{"compound": "a-InGaZnO (In:Ga:Zn = 1:3:2)", "system": "O atom (bonded to 3 In and 1 Zn; 3.36 Å from the defect) at an O vacancy (charge +2; the missing O was bonded to 1 In, 1 Ga and 1 Zn; nearest metals In at 2.4 Å, Zn at 2.4 Å, Ga at 3.2 Å, Ga at 3.3 Å and In at 3.4 Å)", "method": "r2SCAN meta-GGA", "remark": "not checked against measurements; a learned potential made the glass; includes a lasting rearrangement of the glass; without the cell's charged background, about 0.2 eV higher per unit of positive charge; with the core hole its sign may differ", "O 1s binding energy shift in the initial-state approximation, relative to the O mean in the pristine film [eV]": -0.08, "initial-state O 1s core-level binding energy shift relative to the same atom in the defect-free structure [eV]": 0.57}
{"compound": "amorphous indium gallium oxide with an atomic In:Ga ratio of 1:2", "system": "O atom (bonded to 2 In and 2 Ga; to 1 In and 2 Ga without the defect; 3.10 Å from the defect) at an O vacancy holding one H (charge +1; as H on metal; the missing O was bonded to 2 In and 1 Ga; nearest metals Ga at 1.9 Å, In at 2.2 Å, In at 2.4 Å, Ga at 3.0 Å and Ga at 3.4 Å)", "method": "r2SCAN meta-GGA", "remark": "not checked against measurements; a learned potential made the glass; without the cell's charged background, about 0.2 eV higher per unit of positive charge; with the core hole its sign may differ", "O 1s binding energy shift in the initial-state approximation, relative to the O mean in the pristine film [eV]": 0.01, "initial-state O 1s core-level binding energy shift relative to the same atom in the defect-free structure [eV]": 0.39}
{"compound": "amorphous In-Zn oxide (In:Zn = 1:2)", "system": "O atom (bonded to 1 In and 2 Zn; 1.64 Å from the defect) at an O vacancy holding two H (charge +2; as one H on metal and a hydroxyl; the missing O was bonded to 2 In and 2 Zn; nearest metals Zn at 2.0 Å, In at 2.1 Å, In at 2.6 Å, Zn at 3.0 Å and Zn at 3.0 Å)", "method": "r2SCAN meta-GGA", "remark": "not checked against measurements; a learned potential made the glass; without the cell's charged background, about 0.2 eV higher per unit of positive charge; with the core hole its sign may differ", "O 1s binding energy shift in the initial-state approximation, relative to the O mean in the pristine film [eV]": 0.66, "initial-state O 1s core-level binding energy shift relative to the same atom in the defect-free structure [eV]": 0.46}
{"compound": "amorphous In-Ga oxide (In:Ga = 1:1)", "system": "O atom (bonded to 2 In and 1 Ga; 3.50 Å from the defect) at an O vacancy (charge 0; the missing O was bonded to 1 In and 2 Ga; nearest metals Ga at 1.6 Å, In at 2.2 Å, Ga at 3.1 Å, Ga at 3.7 Å and In at 3.8 Å)", "method": "r2SCAN meta-GGA", "remark": "not checked against measurements; a learned potential made the glass; with the core hole its sign may differ", "O 1s binding energy shift in the initial-state approximation, relative to the O mean in the pristine film [eV]": 0.08, "initial-state O 1s core-level binding energy shift relative to the same atom in the defect-free structure [eV]": 0.04}
{"compound": "a-InGaZnO (In:Ga:Zn = 1:1:4)", "system": "O atom (bonded to 1 In and 3 Zn; 3.34 Å from the defect) at an O vacancy (charge +2; the missing O was bonded to 1 In and 3 Zn; nearest metals Zn at 2.4 Å, Zn at 2.4 Å, Zn at 2.4 Å, In at 2.6 Å and Zn at 3.1 Å)", "method": "r2SCAN meta-GGA", "remark": "not checked against measurements; a learned potential made the glass; includes a lasting rearrangement of the glass; without the cell's charged background, about 0.2 eV higher per unit of positive charge; with the core hole its sign may differ", "O 1s binding energy shift in the initial-state approximation, relative to the O mean in the pristine film [eV]": 0.45, "initial-state O 1s core-level binding energy shift relative to the same atom in the defect-free structure [eV]": 0.29}
{"compound": "low-density amorphous InGaZnO4 (5.53 g/cm³)", "system": "O atom (bonded to 2 Ga and 1 Zn; 3.37 Å from the defect) at an O vacancy (charge 0; the missing O was bonded to 1 In, 1 Ga and 1 Zn; nearest metals Ga at 1.5 Å, Zn at 1.7 Å, In at 2.1 Å, Ga at 2.8 Å and Ga at 3.3 Å)", "method": "r2SCAN meta-GGA", "remark": "not checked against measurements; a learned potential made the glass; with the core hole its sign may differ", "O 1s binding energy shift in the initial-state approximation, relative to the O mean in the pristine film [eV]": -0.36, "initial-state O 1s core-level binding energy shift relative to the same atom in the defect-free structure [eV]": 0.00}
{"compound": "amorphous Ga-Zn oxide (Ga:Zn = 1:2)", "system": "O atom (bonded to 1 Ga and 3 Zn; 2.76 Å from the defect) at an O vacancy holding one H (charge -1; as H on metal; the missing O was bonded to 1 Ga and 3 Zn; nearest metals Zn at 1.5 Å, Zn at 1.6 Å, Zn at 1.8 Å, Zn at 2.0 Å and Zn at 3.3 Å)", "method": "r2SCAN meta-GGA", "remark": "not checked against measurements; a learned potential made the glass; metals trap two of the electrons, and in HSE06 such forms are almost never as stable as charge +1; without the cell's charged background, about 0.2 eV higher per unit of positive charge; with the core hole its sign may differ", "O 1s binding energy shift in the initial-state approximation, relative to the O mean in the pristine film [eV]": 0.52, "initial-state O 1s core-level binding energy shift relative to the same atom in the defect-free structure [eV]": 0.34}
{"compound": "amorphous In-Ga-Zn oxide (In:Ga:Zn = 3:1:2)", "system": "O atom (bonded to 1 In, 1 Ga and 1 Zn; 2.72 Å from the defect) at an O vacancy holding one H (charge -1; as H on metal; the missing O was bonded to 3 In and 1 Zn; nearest metals In at 1.7 Å, In at 2.1 Å, In at 2.5 Å, In at 2.7 Å and Zn at 3.7 Å)", "method": "r2SCAN meta-GGA", "remark": "not checked against measurements; a learned potential made the glass; it may ionize in a larger cell; metals trap two of the electrons, and in HSE06 such forms are almost never as stable as charge +1; without the cell's charged background, about 0.2 eV higher per unit of positive charge; with the core hole its sign may differ", "O 1s binding energy shift in the initial-state approximation, relative to the O mean in the pristine film [eV]": -0.31, "initial-state O 1s core-level binding energy shift relative to the same atom in the defect-free structure [eV]": 0.09}
{"compound": "amorphous indium zinc oxide with an atomic In:Zn ratio of 5:1", "system": "O atom (bonded to 4 In and 1 Zn; 3.47 Å from the defect) at an O vacancy holding one H (charge -1; as H on metal; the missing O was bonded to 3 In; nearest metals In at 1.9 Å, In at 2.0 Å, In at 2.4 Å, In at 2.7 Å and Zn at 4.0 Å)", "method": "r2SCAN meta-GGA", "remark": "not checked against measurements; a learned potential made the glass; the structure isn't a minimum in HSE06; it may ionize in a larger cell; metals trap two of the electrons, and in HSE06 such forms are almost never as stable as charge +1; without the cell's charged background, about 0.2 eV higher per unit of positive charge; with the core hole its sign may differ", "O 1s binding energy shift in the initial-state approximation, relative to the O mean in the pristine film [eV]": -0.34, "initial-state O 1s core-level binding energy shift relative to the same atom in the defect-free structure [eV]": 0.02}
{"compound": "a-InGaZnO (In:Ga:Zn = 5:1:3)", "system": "O atom (bonded to 2 In and 2 Zn; 3.10 Å from the defect) (the lower in shift of 2 such) at an O vacancy (charge 0; the missing O was bonded to 3 In and 1 Zn; nearest metals Zn at 1.6 Å, In at 2.0 Å, In at 2.2 Å, In at 2.4 Å and In at 3.6 Å)", "method": "r2SCAN meta-GGA", "remark": "not checked against measurements; a learned potential made the glass; it may ionize in a larger cell; with the core hole its sign may differ", "O 1s binding energy shift in the initial-state approximation, relative to the O mean in the pristine film [eV]": -0.15, "initial-state O 1s core-level binding energy shift relative to the same atom in the defect-free structure [eV]": 0.08}
{"compound": "a-InGaZnO (In:Ga:Zn = 2:1:1)", "system": "O atom (neighbours Ga at 1.83 Å (which has 4 O), Zn at 1.92 Å (4 O), Zn at 1.98 Å (3 O); 2.83 Å from the defect) at interstitial H (charge -1; as H on metal; nearest metals Zn at 1.6 Å, In at 2.0 Å, In at 2.4 Å, Zn at 2.8 Å and Ga at 3.7 Å)", "method": "r2SCAN meta-GGA", "remark": "not checked against measurements; a learned potential made the glass; usually not the lowest form at this charge; includes a lasting rearrangement of the glass; without the cell's charged background, about 0.2 eV higher per unit of positive charge; with the core hole its sign may differ", "O 1s binding energy shift in the initial-state approximation, relative to the O mean in the pristine film [eV]": -0.54, "initial-state O 1s core-level binding energy shift relative to the same atom in the defect-free structure [eV]": -0.58}
{"compound": "a-InGaZnO (In:Ga:Zn = 3:1:1)", "system": "O atom (neighbours In at 2.10 Å (which has 5 O), In at 2.12 Å (6 O), In at 2.12 Å (5 O); 2.23 Å from the defect) at an O vacancy (charge +2; the missing O was bonded to 3 In; nearest metals In at 2.2 Å, In at 2.2 Å, In at 2.7 Å, In at 3.4 Å and In at 3.6 Å)", "method": "r2SCAN meta-GGA", "remark": "not checked against measurements; a learned potential made the glass; includes a lasting rearrangement of the glass; without the cell's charged background, about 0.2 eV higher per unit of positive charge; with the core hole its sign may differ", "O 1s binding energy shift in the initial-state approximation, relative to the O mean in the pristine film [eV]": 0.48, "initial-state O 1s core-level binding energy shift relative to the same atom in the defect-free structure [eV]": 0.32}
{"compound": "amorphous indium zinc oxide with an atomic In:Zn ratio of 1:5", "system": "O atom (bonded to 1 In and 3 Zn; 3.53 Å from the defect) at an O vacancy holding one H (charge +1; as H on metal; the missing O was bonded to 4 Zn; nearest metals Zn at 1.8 Å, Zn at 1.8 Å, Zn at 2.4 Å, Zn at 2.9 Å and Zn at 3.1 Å)", "method": "r2SCAN meta-GGA", "remark": "not checked against measurements; a learned potential made the glass; without the cell's charged background, about 0.2 eV higher per unit of positive charge; with the core hole its sign may differ", "O 1s binding energy shift in the initial-state approximation, relative to the O mean in the pristine film [eV]": -0.04, "initial-state O 1s core-level binding energy shift relative to the same atom in the defect-free structure [eV]": -0.67}
{"compound": "a-InGaZnO (In:Ga:Zn = 10:1:1)", "system": "O atom (bonded to 4 In; 3.27 Å from the defect) at interstitial H (charge +1; as a hydroxyl; nearest metals Ga at 2.4 Å, In at 2.6 Å, In at 2.9 Å, In at 3.1 Å and In at 3.3 Å)", "method": "r2SCAN meta-GGA", "remark": "not checked against measurements; a learned potential made the glass; includes a lasting rearrangement of the glass; without the cell's charged background, about 0.2 eV higher per unit of positive charge; with the core hole its sign may differ", "O 1s binding energy shift in the initial-state approximation, relative to the O mean in the pristine film [eV]": 0.01, "initial-state O 1s core-level binding energy shift relative to the same atom in the defect-free structure [eV]": 0.00}
{"compound": "a-InGaZnO (In:Ga:Zn = 2:2:1)", "system": "O atom (bonded to 2 In and 2 Ga; 3.40 Å from the defect) at interstitial H (charge +1; as a hydroxyl; nearest metals Zn at 2.3 Å, Zn at 2.5 Å, In at 2.7 Å, Ga at 2.9 Å and Ga at 3.0 Å)", "method": "r2SCAN meta-GGA", "remark": "not checked against measurements; a learned potential made the glass; includes a lasting rearrangement of the glass; without the cell's charged background, about 0.2 eV higher per unit of positive charge; with the core hole its sign may differ", "O 1s binding energy shift in the initial-state approximation, relative to the O mean in the pristine film [eV]": -0.09, "initial-state O 1s core-level binding energy shift relative to the same atom in the defect-free structure [eV]": 0.10}
{"compound": "a-InGaZnO (In:Ga:Zn = 5:1:6)", "system": "O atom (bonded to 2 In, 1 Ga and 1 Zn; 2.56 Å from the defect) at an O vacancy holding one H (charge +1; as H on metal; the missing O was bonded to 1 In, 1 Ga and 2 Zn; nearest metals Ga at 1.8 Å, Zn at 2.0 Å, In at 2.1 Å, Zn at 2.7 Å and Zn at 3.0 Å)", "method": "r2SCAN meta-GGA", "remark": "not checked against measurements; a learned potential made the glass; without the cell's charged background, about 0.2 eV higher per unit of positive charge; with the core hole its sign may differ", "O 1s binding energy shift in the initial-state approximation, relative to the O mean in the pristine film [eV]": 0.41, "initial-state O 1s core-level binding energy shift relative to the same atom in the defect-free structure [eV]": 0.35}
{"compound": "amorphous indium gallium oxide with an atomic In:Ga ratio of 1:5", "system": "O atom (bonded to 1 In and 3 Ga; 3.26 Å from the defect) at an O vacancy (charge +2; the missing O was bonded to 3 Ga; nearest metals Ga at 2.0 Å, Ga at 2.2 Å, Ga at 2.3 Å, Ga at 3.2 Å and Ga at 3.9 Å)", "method": "r2SCAN meta-GGA", "remark": "not checked against measurements; a learned potential made the glass; without the cell's charged background, about 0.2 eV higher per unit of positive charge; with the core hole its sign may differ", "O 1s binding energy shift in the initial-state approximation, relative to the O mean in the pristine film [eV]": -0.19, "initial-state O 1s core-level binding energy shift relative to the same atom in the defect-free structure [eV]": 0.15}
{"compound": "amorphous gallium zinc oxide with an atomic Ga:Zn ratio of 5:1", "system": "O atom (bonded to 1 Ga and 2 Zn; to 2 Ga and 1 Zn without the defect; 2.34 Å from the defect) at interstitial H (charge -1; as a hydroxyl; nearest metals Ga at 2.4 Å, Ga at 2.4 Å, Zn at 2.9 Å, Ga at 2.9 Å and Ga at 3.3 Å)", "method": "r2SCAN meta-GGA", "remark": "not checked against measurements; a learned potential made the glass; metals trap two of the electrons, and in HSE06 such forms are almost never as stable as charge +1; without the cell's charged background, about 0.2 eV higher per unit of positive charge; with the core hole its sign may differ", "O 1s binding energy shift in the initial-state approximation, relative to the O mean in the pristine film [eV]": -0.53, "initial-state O 1s core-level binding energy shift relative to the same atom in the defect-free structure [eV]": -0.91}
{"compound": "amorphous indium zinc oxide with an atomic In:Zn ratio of 1:3", "system": "O atom (bonded to 2 In and 2 Zn; 3.48 Å from the defect) at an O vacancy holding one H (charge -1; as H on metal; the missing O was bonded to 2 In and 2 Zn; nearest metals Zn at 1.8 Å, In at 2.0 Å, In at 2.3 Å, Zn at 2.4 Å and Zn at 3.3 Å)", "method": "r2SCAN meta-GGA", "remark": "not checked against measurements; a learned potential made the glass; it may ionize in a larger cell; metals trap two of the electrons, and in HSE06 such forms are almost never as stable as charge +1; without the cell's charged background, about 0.2 eV higher per unit of positive charge; with the core hole its sign may differ", "O 1s binding energy shift in the initial-state approximation, relative to the O mean in the pristine film [eV]": -0.08, "initial-state O 1s core-level binding energy shift relative to the same atom in the defect-free structure [eV]": -0.46}
{"compound": "am-In2O3", "system": "O atom (neighbours In at 2.09 Å (which has 4 O), In at 2.12 Å (5 O), In at 2.20 Å (7 O), In at 2.54 Å (5 O); 2.68 Å from the defect) at interstitial H (charge -1; as H on metal; nearest metals In at 1.9 Å, In at 1.9 Å, In at 2.7 Å, In at 2.7 Å and In at 3.4 Å)", "method": "r2SCAN meta-GGA", "remark": "not checked against measurements; a learned potential made the glass; usually not the lowest form at this charge; includes a lasting rearrangement of the glass; without the cell's charged background, about 0.2 eV higher per unit of positive charge; with the core hole its sign may differ", "O 1s binding energy shift in the initial-state approximation, relative to the O mean in the pristine film [eV]": 0.04, "initial-state O 1s core-level binding energy shift relative to the same atom in the defect-free structure [eV]": 0.19}
{"compound": "a-InGaZnO (In:Ga:Zn = 2:1:2)", "system": "O atom (bonded to 3 In and 1 Ga; 3.43 Å from the defect) at an O vacancy (charge +2; the missing O was bonded to 1 In and 2 Ga; nearest metals Ga at 2.6 Å, In at 2.7 Å, Ga at 2.8 Å, Zn at 3.3 Å and Ga at 3.3 Å)", "method": "r2SCAN meta-GGA", "remark": "not checked against measurements; a learned potential made the glass; without the cell's charged background, about 0.2 eV higher per unit of positive charge; with the core hole its sign may differ", "O 1s binding energy shift in the initial-state approximation, relative to the O mean in the pristine film [eV]": 0.16, "initial-state O 1s core-level binding energy shift relative to the same atom in the defect-free structure [eV]": -0.15}
{"compound": "amorphous In-Zn oxide (In:Zn = 2:1)", "system": "O atom (bonded to 3 In and 1 Zn; 3.05 Å from the defect) at an O vacancy (charge 0; the missing O was bonded to 3 In; nearest metals In at 1.6 Å, In at 2.0 Å, In at 2.3 Å, In at 3.6 Å and In at 3.6 Å)", "method": "r2SCAN meta-GGA", "remark": "not checked against measurements; a learned potential made the glass; it may ionize in a larger cell; with the core hole its sign may differ", "O 1s binding energy shift in the initial-state approximation, relative to the O mean in the pristine film [eV]": -0.06, "initial-state O 1s core-level binding energy shift relative to the same atom in the defect-free structure [eV]": 0.16}
{"compound": "a-InGaZnO (In:Ga:Zn = 4:1:1)", "system": "O atom (bonded to 2 In and 1 Ga; 2.54 Å from the defect) at interstitial H (charge -1; as a hydroxyl; nearest metals Ga at 2.5 Å, In at 2.6 Å, In at 2.7 Å, Ga at 2.8 Å and In at 3.1 Å)", "method": "r2SCAN meta-GGA", "remark": "not checked against measurements; a learned potential made the glass; metals trap two of the electrons, and in HSE06 such forms are almost never as stable as charge +1; includes a lasting rearrangement of the glass; without the cell's charged background, about 0.2 eV higher per unit of positive charge; with the core hole its sign may differ", "O 1s binding energy shift in the initial-state approximation, relative to the O mean in the pristine film [eV]": 0.11, "initial-state O 1s core-level binding energy shift relative to the same atom in the defect-free structure [eV]": 0.04}
{"compound": "amorphous indium gallium oxide with an atomic In:Ga ratio of 3:1", "system": "O atom (bonded to 3 In and 1 Ga; 2.96 Å from the defect) at an O vacancy (charge +2; the missing O was bonded to 1 In and 2 Ga; nearest metals Ga at 2.0 Å, Ga at 2.1 Å, In at 2.2 Å, Ga at 3.2 Å and In at 3.2 Å)", "method": "r2SCAN meta-GGA", "remark": "not checked against measurements; a learned potential made the glass; without the cell's charged background, about 0.2 eV higher per unit of positive charge; with the core hole its sign may differ", "O 1s binding energy shift in the initial-state approximation, relative to the O mean in the pristine film [eV]": 0.33, "initial-state O 1s core-level binding energy shift relative to the same atom in the defect-free structure [eV]": -0.09}
{"compound": "amorphous gallium zinc oxide with an atomic Ga:Zn ratio of 2:1", "system": "O atom (bonded to 2 Ga and 1 Zn; 3.01 Å from the defect) at an O vacancy (charge 0; the missing O was bonded to 3 Ga; nearest metals Ga at 1.6 Å, Ga at 1.7 Å, Ga at 2.4 Å, Ga at 2.8 Å and Zn at 3.1 Å)", "method": "r2SCAN meta-GGA", "remark": "not checked against measurements; a learned potential made the glass; includes a lasting rearrangement of the glass; with the core hole its sign may differ", "O 1s binding energy shift in the initial-state approximation, relative to the O mean in the pristine film [eV]": -0.56, "initial-state O 1s core-level binding energy shift relative to the same atom in the defect-free structure [eV]": -0.16}
{"compound": "a-InGaZnO (In:Ga:Zn = 2:3:1)", "system": "O atom (bonded to 1 In, 1 Ga and 1 Zn; 3.90 Å from the defect) at interstitial H (charge -1; as a hydroxyl; nearest metals Zn at 2.5 Å, Ga at 2.5 Å, Ga at 2.6 Å, Ga at 2.8 Å and Ga at 3.2 Å)", "method": "r2SCAN meta-GGA", "remark": "not checked against measurements; a learned potential made the glass; metals trap two of the electrons, and in HSE06 such forms are almost never as stable as charge +1; without the cell's charged background, about 0.2 eV higher per unit of positive charge; with the core hole its sign may differ", "O 1s binding energy shift in the initial-state approximation, relative to the O mean in the pristine film [eV]": -0.10, "initial-state O 1s core-level binding energy shift relative to the same atom in the defect-free structure [eV]": 0.05}
{"compound": "a-InGaZnO (In:Ga:Zn = 4:2:3)", "system": "O atom (bonded to 3 In and 1 Ga; 3.29 Å from the defect) at interstitial H (charge -1; as a hydroxyl; nearest metals Zn at 2.4 Å, Zn at 2.6 Å, Ga at 2.7 Å, In at 2.8 Å and In at 2.8 Å)", "method": "r2SCAN meta-GGA", "remark": "not checked against measurements; a learned potential made the glass; metals trap two of the electrons, and in HSE06 such forms are almost never as stable as charge +1; without the cell's charged background, about 0.2 eV higher per unit of positive charge; with the core hole its sign may differ", "O 1s binding energy shift in the initial-state approximation, relative to the O mean in the pristine film [eV]": 0.52, "initial-state O 1s core-level binding energy shift relative to the same atom in the defect-free structure [eV]": -0.28}
{"compound": "amorphous gallium zinc oxide with an atomic Ga:Zn ratio of 1:5", "system": "O atom (bonded to 4 Zn; 2.83 Å from the defect) at an O vacancy holding one H (charge -1; as H on metal; the missing O was bonded to 4 Zn; nearest metals Zn at 1.7 Å, Zn at 2.1 Å, Zn at 2.2 Å, Zn at 2.7 Å and Ga at 3.1 Å)", "method": "r2SCAN meta-GGA", "remark": "not checked against measurements; a learned potential made the glass; it may ionize in a larger cell; metals trap two of the electrons, and in HSE06 such forms are almost never as stable as charge +1; without the cell's charged background, about 0.2 eV higher per unit of positive charge; with the core hole its sign may differ", "O 1s binding energy shift in the initial-state approximation, relative to the O mean in the pristine film [eV]": 0.03, "initial-state O 1s core-level binding energy shift relative to the same atom in the defect-free structure [eV]": 0.06}
{"compound": "amorphous In-Ga-Zn oxide (In:Ga:Zn = 1:1:2)", "system": "O atom (bonded to 2 In, 1 Ga and 1 Zn; 3.03 Å from the defect) at an O vacancy holding two H (charge 0; as two H on metals; the missing O was bonded to 1 In, 1 Ga and 2 Zn; nearest metals In at 1.9 Å, Zn at 2.4 Å, Zn at 2.4 Å, Ga at 2.7 Å and Zn at 3.4 Å)", "method": "r2SCAN meta-GGA", "remark": "not checked against measurements; a learned potential made the glass; includes a lasting rearrangement of the glass; with the core hole its sign may differ", "O 1s binding energy shift in the initial-state approximation, relative to the O mean in the pristine film [eV]": 0.41, "initial-state O 1s core-level binding energy shift relative to the same atom in the defect-free structure [eV]": 0.12}
{"compound": "amorphous In-Ga-Zn oxide (In:Ga:Zn = 1:3:6)", "system": "O atom (bonded to 1 Ga and 2 Zn; 2.54 Å from the defect) at interstitial H (charge -1; as H on metal; nearest metals Zn at 1.7 Å, In at 1.9 Å, Zn at 2.8 Å, Zn at 2.9 Å and Zn at 3.2 Å)", "method": "r2SCAN meta-GGA", "remark": "not checked against measurements; a learned potential made the glass; usually not the lowest form at this charge; without the cell's charged background, about 0.2 eV higher per unit of positive charge; with the core hole its sign may differ", "O 1s binding energy shift in the initial-state approximation, relative to the O mean in the pristine film [eV]": -0.02, "initial-state O 1s core-level binding energy shift relative to the same atom in the defect-free structure [eV]": -0.26}
{"compound": "a-InGaZnO (In:Ga:Zn = 2:1:3)", "system": "O atom (neighbours Ga at 1.79 Å (which has 4 O), In at 2.13 Å (5 O), In at 2.17 Å (4 O); 2.68 Å from the defect) at an O vacancy (charge 0; the missing O was bonded to 1 In, 2 Ga and 1 Zn; nearest metals Ga at 1.5 Å, In at 1.9 Å, Zn at 2.0 Å, Ga at 2.4 Å and In at 3.2 Å)", "method": "r2SCAN meta-GGA", "remark": "not checked against measurements; a learned potential made the glass; with the core hole its sign may differ", "O 1s binding energy shift in the initial-state approximation, relative to the O mean in the pristine film [eV]": -0.30, "initial-state O 1s core-level binding energy shift relative to the same atom in the defect-free structure [eV]": 0.31}